DFT results

DFT-r2SCAN predicts that Au2 C3 Zr4 (space group P3̄m1) has a heat of formation of -0.8 eV atom⁻¹.

r2SCAN+rVV10 predicts that Ag1 Cs5 P2 (space group P6₃/mmc) has a ρ of 4.35 g/cc, an energy above the lowest-energy combination of other phases of -2 meV atom⁻¹ and a cohesion energy of 2.17 eV atom⁻¹.

r2SCAN+D4 gives 1T-TiTe2 (space group P-3m1) a shear modulus G of 19 GPa and a Young's modulus E of 46 GPa.

DFT-r2SCAN gives Ca2 Hf1 O5 Zn1 (space group Pnma) a heat of formation of -3.1 eV atom⁻¹.